r2SCAN meta-GGA run on CuW2O6 [P4mm] finished: density = 7.05 g/cm³, energy above competing phases = 52 meV/atom, cohesive energy = 6.10 eV/atom, states at Fermi level = 0.07 per eV per atom
r2SCAN+rVV10 run on Ba2CuZrN3 [P21/c] finished: density = 5.64 g/cm³, energy above competing phases = 58 meV/atom, cohesive energy = 5.21 eV/atom
r2SCAN+U run on AlRuVO5 [P2_1/c, monoclinic] finished: density = 5.64 g/cm³, energy above competing phases = 31 meV/atom, states at Fermi level = 0.08 per eV per atom
r2SCAN+rVV10 run on Mg5As2Te2 [P-3m1, trigonal] finished: density = 3.73 g/cm³, energy above competing phases = 77 meV/atom, cohesive energy = 3.06 eV/atom
r2SCAN meta-GGA run on PdAl2O4 (palladium aluminate) [P2_1/c, monoclinic] finished: density = 5.43 g/cm³, energy above competing phases = 58 meV/atom, cohesive energy = 5.71 eV/atom, states at Fermi level = 0.04 per eV per atom
r2SCAN meta-GGA run on MnPdGa4 [I4/mmm, tetragonal] finished: density = 7.16 g/cm³, energy above competing phases = 89 meV/atom, cohesive energy = 3.35 eV/atom, states at Fermi level = 0.23 per eV per atom
r2SCAN+rVV10 run on ScAl4Bi4 [P1, triclinic] finished: density = 7.20 g/cm³, energy above competing phases = 78 meV/atom, cohesive energy = 3.40 eV/atom, states at Fermi level = 0.29 per eV per atom
r2SCAN meta-GGA run on SrLaCuN2 [Pnma, orthorhombic] finished: density = 5.88 g/cm³, energy above competing phases = -20 meV/atom, cohesive energy = 4.80 eV/atom
r2SCAN meta-GGA run on Cu7O3 [P2/m, monoclinic] finished: density = 7.39 g/cm³, energy above competing phases = 35 meV/atom, cohesive energy = 4.01 eV/atom, states at Fermi level = 0.18 per eV per atom
r2SCAN+rVV10 run on YBi2SbTe6 [P2_1/m, monoclinic] finished: density = 7.09 g/cm³, energy above competing phases = 72 meV/atom, cohesive energy = 3.24 eV/atom
r2SCAN meta-GGA run on Ag5Au3Si2 [Cm, monoclinic] finished: density = 10.92 g/cm³, energy above competing phases = 67 meV/atom, cohesive energy = 3.38 eV/atom, states at Fermi level = 0.09 per eV per atom
r2SCAN+rVV10 run on Y3AlSb4 [Pmn2_1, orthorhombic] finished: density = 5.47 g/cm³, energy above competing phases = 30 meV/atom, cohesive energy = 4.58 eV/atom, states at Fermi level = 0.10 per eV per atom
r2SCAN meta-GGA run on K2Ba2SCl4 [P4/nmm, tetragonal] finished: density = 3.07 g/cm³, energy above competing phases = 61 meV/atom, cohesive energy = 4.00 eV/atom
r2SCAN meta-GGA run on Ge2NbO6 [P2_1/c, monoclinic] finished: density = 6.09 g/cm³, energy above competing phases = 56 meV/atom, cohesive energy = 5.60 eV/atom
r2SCAN meta-GGA run on TiCr4B10 [P-6m2, hexagonal] finished: density = 5.08 g/cm³, energy above competing phases = 30 meV/atom, cohesive energy = 5.84 eV/atom, states at Fermi level = 0.26 per eV per atom
r2SCAN+rVV10 run on Ag4P3 [C2/m, monoclinic], spin polarisation off finished: density = 6.89 g/cm³, cohesive energy = 3.32 eV/atom, states at Fermi level = 0.095 per eV per atom
r2SCAN meta-GGA run on SrTaCu2As3 [Pnma, orthorhombic] finished: density = 7.65 g/cm³, energy above competing phases = 37 meV/atom, cohesive energy = 4.33 eV/atom, states at Fermi level = 0.15 per eV per atom
r2SCAN+rVV10 run on CrVTe4 [Pnma, orthorhombic] finished: density = 6.49 g/cm³, energy above competing phases = 26 meV/atom, cohesive energy = 3.55 eV/atom
r2SCAN meta-GGA run on VNiSi2 [I4/mmm, tetragonal] finished: density = 5.80 g/cm³, energy above competing phases = 301 meV/atom, cohesive energy = 4.89 eV/atom, states at Fermi level = 0.71 per eV per atom
r2SCAN meta-GGA run on HfAl3Si [I-4m2, tetragonal] finished: density = 5.67 g/cm³, energy above competing phases = 37 meV/atom, cohesive energy = 4.68 eV/atom, states at Fermi level = 0.27 per eV per atom
r2SCAN meta-GGA run on CuIn2Ge2N5 [P1, triclinic] finished: density = 6.60 g/cm³, energy above competing phases = 66 meV/atom, cohesive energy = 4.09 eV/atom, states at Fermi level = 0.05 per eV per atom
r2SCAN meta-GGA run on ZnSiO2 [P-3, trigonal] finished: density = 3.42 g/cm³, energy above competing phases = 37 meV/atom, cohesive energy = 5.18 eV/atom, states at Fermi level = 0.05 per eV per atom
r2SCAN meta-GGA run on Zn3GaN3 [Pnma, orthorhombic] finished: density = 6.33 g/cm³, energy above competing phases = 34 meV/atom, cohesive energy = 3.26 eV/atom
r2SCAN+rVV10 run on Ga2GeTe4 [P-3m1, trigonal] finished: density = 5.55 g/cm³, energy above competing phases = 60 meV/atom, cohesive energy = 3.11 eV/atom